Formula, Space group, System, Method, Remark, Result
Mn2FeGe, F-43m, -, GGA-PBEsol, doubtful, cell length a 5.633 Å; volumetric mass density 8.860 g/cm^3; nearest-neighbor distance averaged over all atoms 2.439 Å; shortest interatomic distance 2.439 Å
SrRhAs, P63/mmc, -, r²SCAN, -, cell length a 4.182 Å; lattice parameter c 9.156 Å
Sn2Si6C7Ge, Cm, -, r²SCAN, -, cell length a 22.43 Å; lattice constant b 3.276 Å; lattice parameter c 5.748 Å
wurtzite-derived Zn2PN3, -, "Hg_{Zn}, 6.25% Hg-doped", HSE, -, cell length a 9.398 Å; lattice constant b 5.486 Å; lattice parameter c 4.951 Å; average distance from the impurity site to the 4 nearest atoms 2.232 Å; relative change in mean atomic volume 1.496 %
H4FeO2Br2, C2/m, "Cr_{Fe}, 1 in every 5 substituted", r²SCAN, "doubtful: the run may have ended in a false, metastable or unconverged electronic or spin state", cell length a 7.829 Å; lattice constant b 8.742 Å; lattice parameter c 3.794 Å; average distance from the impurity site to the 2 nearest atoms 2.024 Å; relative change in mean atomic volume -0.230 %
TiIr2Ga, I4/mmm, -, r²SCAN, -, cell length a 4.077 Å; lattice parameter c 6.884 Å
MgRhGa, P31m, "Sn_{Mg}, 1 in every 9 substituted", r²SCAN, -, cell length a 6.595 Å; lattice parameter c 3.909 Å; average distance from the impurity site to the 15 nearest atoms 3.067 Å; relative change in mean atomic volume 0.756 %
MgZrPtAg, F-43m, "Hf_{Zr}, 1 in every 8 substituted", r²SCAN, -, cell length a 6.596 Å; average distance from the impurity site to the 8 nearest atoms 2.829 Å; relative change in mean atomic volume -0.227 %